r2SCAN meta-GGA predicts that a (210)-oriented cubic TeV3 surface in Pm-3n has a work function of 3.97 eV.

r2SCAN, against HSE06's band edges predicts that Mo on P's site in MgP2 in Pna21 has a defect's donor level, below the conduction-band bottom of 1.32 eV, a defect's acceptor level, above the valence-band top of 1.59 eV, a defect's deepest level, from the nearer band edge of 0.72 eV, a peak of the defect's emission of 1.37 eV and a defect's classical barrier to capture of 2.13 eV.